Calculated properties

According to RPBE-D3//r2SCAN+rVV10, atomic Cl adsorbed on α-quartz SiO2(0001) with 9.7 F per nm² (coverage 0.70 per nm²) (remark: not checked against measurements) has an adsorption energy, defined as E(adsorbate/surface) − E(surface) − E(free adsorbate) of -0.11 eV and an energy of adsorption from half an isolated Cl2 molecule of 1.18 eV.